Fe3HgC (space group Pm-3m)
functional: PBE
remark: doubtful
density of states within about 0.4 eV of the Fermi level: 1.059 states/eV per atom

NiAs-type CrTe, Br(Te), 16.7% Br
functional: PBEsol
density of states within about 0.4 eV of the Fermi level: 0.648 states/eV per atom
spin polarisation near the Fermi level: 36.15 %
net spin moment of the cell: 22.46 μB
largest spin moment on one atom: 3.427 μB